DFT results

Ge4Te3S (R3m) | DFT-PBE | Debye temperature derived from elastic moduli: 218.1 K
NaLiTa2O6 (R3) | DFT-PBEsol | Debye temperature derived from elastic moduli: 496.5 K
VPd3Ni2Si2Ge (Pm) | SevenNet-l3i5 (machine-learned potential) | Debye temperature derived from elastic moduli: 321.4 K
Ba2SrCl6 (P-62m) | MACE-MPA-0 (machine-learned potential) | Debye temperature derived from elastic moduli: 214.8 K
CaMg9FeCo (P-6m2) | MACE-MPA-0 (machine-learned potential) | Debye temperature derived from elastic moduli: 344.2 K
Si2GeC (P-4m2) | GFN1-xTB (tight binding) | Debye temperature derived from elastic moduli: 560.8 K
GaAlPSb (R3m) | DFT-PBE | Debye temperature derived from elastic moduli: 337.9 K
Cs2Pb2I5Br (I4/mmm) | PET-OMAD-S+D3(BJ) (machine-learned potential) | Debye temperature derived from elastic moduli: 114.6 K
Al4BSb5 (Imm2) | PET-MAD-S 1.6+D3(BJ) (machine-learned potential) | Debye temperature derived from elastic moduli: 307.0 K
BaGa2Au3 (P-3m1) | PET-OMAD-S (machine-learned potential) | Debye temperature derived from elastic moduli: 165.5 K
CuAu-I-type Ga2SbAs | DFT-PBE | Debye temperature derived from elastic moduli: 275.4 K
Y3ScB8 (P6/mmm) | MACE-MPA-0 (machine-learned potential) | Debye temperature derived from elastic moduli: 786.1 K
In2AsP (P-4m2) | MACE-MPA-0 (machine-learned potential) | Debye temperature derived from elastic moduli: 243.3 K
In2Ga2P3As (Cmm2) | PBE+D3(BJ)-ATM | Debye temperature derived from elastic moduli: 326.0 K
TeSe5 (C2) | PET-MAD-S 1.6 (machine-learned potential) | Debye temperature derived from elastic moduli: 118.8 K
NaAgLi2S2 (P-4m2) | PET-OMAD-S (machine-learned potential) | Debye temperature derived from elastic moduli: 262.3 K